formula & space group & system & theory & total indium spin population [electrons] & total nitrogen spin population [electrons] & total oxygen spin population [electrons] & total tin spin population [electrons] \\
\hline
bixbyite indium sesquioxide & Ia-3, No. 206 & Sn on the In site neighboring N on the O site, charge +1, spin 1/2, on the In site with 6 O at a mean 2.18 Å, about C1 symmetry & PBEsol on HSE06 geometries & 0.01 & 0.71 & 0.29 & -0.01 \\